Simulation summary

TASK run on BeZnSi2P4 (space group I-4) (remark: doubtful) finished: mean electron mass = 0.32 electron masses
DFT-PBEsol run on Al8P4As3Sb (space group P3m1), -0.75% uniaxial strain along [11-20] finished: lowest optical phonon at the zone centre (negative if imaginary) = 32.92 cm⁻¹
HSEsol run on SnB2TiS6 (space group R-3), +1% biaxial strain in the (0001) plane finished: volume = 19.7 Å³ per atom
DFT-HSE06 run on tin mercury sulfide (SnHgS2) (space group P3m1), +1.5% uniaxial strain along [11-20], other dimensions held finished: mean distance to the nearest neighbour = 2.836 Å, shortest distance from Sn to its first shell of neighbours = 2.557 Å, longest distance from Sn to its first shell of neighbours = 2.577 Å
DFT-r2SCAN run on scheelite SrWO4 (space group I41/a) finished: theoretical band gap = 4.85 eV
DFT-HSE06 run on CaIr2SiP (space group I4mm) finished: energy of formation = -1.04 eV per atom
DFT-HSE06 run on Ge3Bi2SeTe5 (space group R3m) (remark: doubtful: it includes the strain energy of another functional's geometry) finished: energy of formation = -0.11 eV per atom
PET-OMAD-S (machine-learned potential) run on MgCdZn2TeS3 (space group Cm) finished: shear modulus (Hill average) = 21.71 GPa, Young's modulus (Hill average) = 57.94 GPa, highest zone-centre vibration of the computed cell = 328.1 cm⁻¹, energy of mixing from MgCdZn2S4 and MgCdZn2Te4 in the P-42m structure = 39.55 meV/atom, Poisson's ratio (Hill average) = 0.335, longitudinal speed of sound in a polycrystal = 4.482 km/s
PET-OMat-S (machine-learned potential) run on ordered Sn0.2Ge0.2Si0.6 (space group R3m) finished: elastic constant C44 = 38.53 GPa, Poisson's ratio (Hill average) = 0.232, Vickers hardness (empirical estimate) = 6.405 GPa, longitudinal speed of sound in a polycrystal = 5.637 km/s, transverse speed of sound in a polycrystal = 3.328 km/s, elastic Debye temperature = 381.1 K
OFR2 run on ordered Si0.5Sn0.5 (space group Pmma), +2.4% biaxial strain in the (001) plane finished: volume = 27.3 Å³ per atom
PET-OMat-S (machine-learned potential) run on magnesium zinc cadmium chloride (Mg3ZnCd2Cl6) (space group C2/m) (remark: doubtful: the cell and its end members may not have kept one structure) finished: energy of mixing from MgCdCl2 and MgZnCl2 in the R-3m structure = -0.013 meV/atom
MACE-MPA-0 (machine-learned potential) run on Co-Zn-Ga-Sn compound Co6ZnGaSn4 (space group P6/mmm) finished: volume = 16.3 Å³ per atom
SevenNet-0 (machine-learned potential) run on B4N2AsP (space group Pm), at 3 GPa (remark: doubtful: it relaxed to a cell whose proportions differ from the given one's by over 8%) finished: lowest optical phonon at the zone centre (negative if imaginary) = 196.0 cm⁻¹
rSCAN run on Ti-Nb-Al compound Ti3NbAl4 (space group Pm) (remark: doubtful: it includes the strain energy of another functional's geometry) finished: energy of formation = -0.41 eV per atom
DFT-PBEsol run on rubidium sodium beryllium phosphide (RbNaBe2P2) (space group P4mm) (remark: doubtful) finished: mean electronic relative permittivity = 7.809, long-wavelength refractive index (mean over directions) = 2.794
DFT-PBEsol run on Pd-Ni-Ga compound PdNiGa2 (space group P4/mmm) (remark: without LO-TO splitting) finished: top optical phonon = 214 cm⁻¹